DFT results

DFT-LDA gives orthorhombic ordered In0.5Ga0.25Al0.25As0.5P0.5 (space group Pmm2) (2 + 2 superlattice) an electron effective mass m* of 0.07 m₀.
GGA-PBEsol predicts that Cd4S2TeSe (space group P-4m2) (1 + 1 superlattice) has an electron effective mass m* of 0.06 m₀.